{"compound": "Ca2LaLuCu2Se6", "space_group": "Pm", "method": "GGA-PBEsol", "conduction-band effective mass [mₑ]": 0.48}